Simulation summary

We ran DFT-r2SCAN on an O atom (bonded to 1 In, 2 Ga and 1 Zn at 1.90 to 2.34 Å) in amorphous InGaZnO4 (cooled at 3 K/ps) (defect-free, quenched sample 7) (remark: such values missed their lab check; a learned potential made the glass) and found that its ¹⁷O C_Q is -0.82 MHz and its electric-field-gradient (EFG) asymmetry η is 0.43.